{"formula": "Zr3TaS8", "sg": "P2/m", "case": "on the lattice of Zr3TaSe8", "xc": "r2SCAN+D3(BJ)", "remark": "doubtful: the average over energy may be far from the value at the Fermi level itself, and can even change the other way", "density of states within about 0.4 eV of the Fermi energy [states/eV per atom]": 0.311}